Computed values

When an isolated neutral F–Mg atom pair (most stable electronic state found, E = 0 for the dissociated atoms) is calculated with scalar-relativistic MP2 (remark: not checked against measurements), the energy relative to the separated atoms at R = 1.5 Å is -3.914 eV.
We ran ωB97M-V//ωB97X-D3(BJ) on RhBr₂⁺ → Br⁺ + RhBr in the gas phase (remark: not checked against measurements; a ground state's spin is unsure) and found that its ΔE_diss(0 K) is 4.41 eV.
When the gas-phase reaction Ta(OEt)5 → Ta(OH)(OEt)4 + C2H4 is calculated with transition-state theory on ωB97M-V//PBE0-D3(BJ) (remark: not checked against measurements), the log10 of the high-pressure-limit unimolecular rate constant k∞ in s⁻¹ at 200 °C is -15.3, the log10 of the high-pressure-limit unimolecular rate constant k∞ in s⁻¹ at 300 °C is -10.3 and the log10 of the high-pressure-limit unimolecular rate constant k∞ in s⁻¹ at 400 °C is -6.7.
When the gas-phase dissociative ionization e⁻ + RuHCl3 → RuHCl2 + Cl⁺ + 2 e⁻ is calculated with ωB97M-V//ωB97X-D3(BJ) (remark: not checked against measurements; a ground state's spin is unsure), the minimum energy thermochemically required for the reaction at 0 K is 15.36 eV.
When detachment of CH₃C(O)CHC(CH₂)O from the Pt adatom of Pt(CH₃C(O)CHC(CH₂)O)* on Pt(111), with CH₃C(O)CHC(CH₂)O remaining on the surface is calculated with harmonic transition-state theory on rev-vdW-DF2 (remark: this method missed its lab check on barriers), the lg(k_fwd/s⁻¹) at 200 °C is 3.5, the lg(k_fwd/s⁻¹) at 300 °C is 5.2, the lg(k_fwd/s⁻¹) at 400 °C is 6.5 and the log10 of the backward rate constant in site⁻¹ s⁻¹ at 300 °C and unit coverages is 9.4.
When the reaction Cl(g) → Cl(surface) on (101̄0) face of beta-Si₃N₄, initially pristine, after chlorine adsorption to a coverage of 3.0 atoms per nm² (surface area of 1.32 nm² per cell) is calculated with HSE06//r2SCAN+rVV10 (remark: not checked against measurements; a rebuilt layer, which a real surface needn't reach), the average ΔE of reaction over the coverage range from zero to the present coverage is -4.37 eV.
We ran PBEsol ΔSCF on r2SCAN+rVV10 geometries on a C atom (bonded to 2 H, C and S; one of 2 alike) of gaseous diethyl sulfide (Et2S) (isolated molecule) and found that its C 1s photoelectron peak position on a vacuum-referenced binding-energy scale calibrated with one experimental line is 291.12 eV and its C 1s core-level shift with respect to C bound to 4 H atoms in gaseous CH₄ is 0.28 eV.
When the reaction AlCl(NH₂)(g) + e⁻ → AlCl(g) + NH₂⁻(g) is calculated with ωB97M-V//ωB97X-D3(BJ) (remark: not checked against measurements), the minimum energy thermochemically required for the reaction at 0 K is 1.63 eV.
We ran PBEsol ΔSCF on HSE06 geometries on a C atom (bonded to 3 Si at 1.78 to 1.79 Å; 2.1 Å from the defect's centre; 6.0 Å into the 4H-SiC from the interface at the C face (000-1) of 4H-SiC) at a Si vacancy (charge -3; spin moment 1 μB; 3.9 Å into the 4H-SiC from the interface at the C face (000-1) of 4H-SiC) in a stack of model 4 of the polar SiO₂/4H-SiC interfaces (remark: atoms' shifts narrowly missed their lab check; one small model of the interface; the mean of any spin-split line) and found that its C 1s core-level shift relative to the same atom in the defect-free structure is -2.80 eV.
When the manganese-boron pair (Mnᵢ–B_Si) in silicon-I (charge +1, spin 5/2, about C3v symmetry, nucleus: Si with 4 Si at 2.35 to 2.36 Å, 4.64 Å from the atom with the most spin, mean of 3 alike) is calculated with r2SCAN on HSE06 geometries (remark: the isotropic part lacks core polarization), the isotropic part of the ²⁹Si hyperfine tensor is -2.09 MHz and the axial component b of the ²⁹Si hyperfine tensor (A∥ = a + 2b) is -0.30 MHz.
We ran ωB97M-V//ωB97X-D3(BJ) on gaseous PH(NHtBu) (name: (tert-butylamido)hydridophosphorus) (remark: not checked against measurements) and found that its adiabatic electron affinity (AEA) is 0.71 eV.
We ran transition-state theory on ωB97M-V//r2SCAN+rVV10 on H2 adsorbed on a full inhibitor layer of HCOOH (bound by HCOOH + OH* → CHO2* + H2O; 4.1 per nm²) on amorphous SiO2 with 4.1 OH per nm² (1.45 nm² cell) (remark: r2SCAN+rVV10 missed its lab check on layers' densities and losses; one patch of a glass that a learned potential made; the slab has a lower form) and found that its Arrhenius activation energy for molecular desorption (250 °C) is 0.00 eV, its log10 of the molecular desorption rate constant in s⁻¹ at 150 °C is 12.6, its log10 of the molecular desorption rate constant in s⁻¹ at 250 °C is 12.7, its log10 of the molecular desorption rate constant in s⁻¹ at 350 °C is 12.7 and its log10 of the molecular desorption rate constant in s⁻¹ at 450 °C is 12.6.
We ran scalar-relativistic r2SCAN on an isolated neutral C–Re atom pair (projectile: C, target: Re at rest, energy: lab frame, scattering: classical, potential: repulsive part, state: lowest found) (remark: not checked against measurements) and found that its stopping cross section due to elastic nuclear collisions at 106 eV is 31.2 eV Å², its stopping cross section due to elastic nuclear collisions at 319 eV is 57.6 eV Å², its stopping cross section due to elastic nuclear collisions at 1065 eV is 96.2 eV Å² and its stopping cross section due to elastic nuclear collisions at 3194 eV is 135 eV Å².
We ran PBEsol (partly with r2SCAN force constants) + T-matrix and Boltzmann transport on an arsenic atom occupying an aluminum lattice site in wurtzite aluminum nitride (charge state -2, off-center As, free-carrier scattering neglected, defect concentration 1×10²⁰ cm⁻³) (remark: the same calculation in r2SCAN missed its lab check on dopants that give free carriers; from a small supercell, whose images affect the defect strongly) and found that its mean phonon-defect scattering rate τ⁻¹ at 2 THz from the mass perturbation V_M alone is 0.51 ns⁻¹, its mean phonon-defect scattering rate τ⁻¹ at 3 THz from the mass perturbation V_M alone is 3.6 ns⁻¹, its mean phonon-defect scattering rate τ⁻¹ at 4 THz from the mass perturbation V_M alone is 20 ns⁻¹, its mean phonon-defect scattering rate τ⁻¹ at 6 THz from the mass perturbation V_M alone is 150 ns⁻¹, its mean phonon-defect scattering rate τ⁻¹ at 8 THz from the mass perturbation V_M alone is 60 ns⁻¹ and its mean phonon-defect scattering rate τ⁻¹ at 12 THz from the mass perturbation V_M alone is 51 ns⁻¹.
We ran PBEsol + Boltzmann transport with a constant relaxation time on C1 Ga1 Y3 (space group #221) (after r2SCAN structural relaxation) (remark: the same calculation in r2SCAN missed its lab check on Hall coefficients for a constant mean free path; its Fermi surface is small, so slight doping could change this greatly) and found that its low-field ordinary Hall constant at 295 K (positive if hole-like) is -316 ×10⁻¹⁰ m³/C.
We ran r²SCAN on F bound to the Ta vacancy in ditantalum nitride (Ta₂N) (space group #162) (F coordination: 3 Ta + 3 N, incl. E_f of the Ta vacancy, μ_F from F₂(g), μ_Ta from elemental Ta) (remark: not checked against measurements) and found that its solution energy E_sol excluding zero-point energy is -0.48 eV and its solution energy E_sol including zero-point energy is -0.45 eV.